First-principles data

Task: estimate the r2SCAN result for paraelectric LiNbO3 (space group R-3c) (remark: doubtful).
Answer: effective mass of electrons 0.62 m_0

Task: estimate the PBE+D3 result for MgZnO₂ (magnesium zinc oxide) (space group P3m1) ((101̄0)-plane biaxial strain: +2%).
Answer: effective mass of electrons 0.24 m_0

Task: estimate the PBE result for Ga5P2As3 (space group R3m) (-3% biaxial strain in the (0001) plane).
Answer: effective mass of electrons 0.05 m_0

Q: What does PBEsol give for Sn₂HfZrO₆ (tin hafnium zirconium oxide) (space group P4/mmm) (remark: doubtful)?
A: The effective mass of electrons is 0.24 m_0.

Task: estimate the PBEsol result for cubic SrZrO3 (space group Pm-3m).
Answer: effective mass of electrons 0.49 m_0

Task: estimate the LDA result for Zr2S3Se (space group P-3m1) (remark: doubtful: the gap is so narrow that the bands may be inverted).
Answer: effective mass of electrons 0.53 m_0

Q: What does r2SCAN give for Ga2Al3P4As (space group Imm2) (remark: doubtful)?
A: The effective mass of electrons is 0.37 m_0.

Task: estimate the PBE result for NbNO (space group I41md) (at 8 GPa).
Answer: effective mass of electrons 0.35 m_0

Q: What does PBE give for Ba₂ZrSnO₆ (barium zirconium tin oxide) (space group P4/mmm) (-3% strain along the [001] axis, no transverse cell relaxation)?
A: The effective mass of electrons is 0.33 m_0.

Q: What does PBEsol give for Cd₄TeS₃ (space group P4̄3m) (+0.8% [111] uniaxial strain)?
A: The effective mass of electrons is 0.08 m_0.

Task: estimate the GFN1-xTB (tight binding) result for HfTi₃O₈ (hafnium titanium oxide) (space group C2/m) (+3% strain along the [010] axis, no transverse cell relaxation).
Answer: effective mass of electrons 1.34 m_0

Q: What does r²SCAN+rVV10 give for BaSr₂Ti₃O₉ (barium strontium titanium oxide) (space group P4/mmm)?
A: The effective mass of electrons is 0.60 m_0.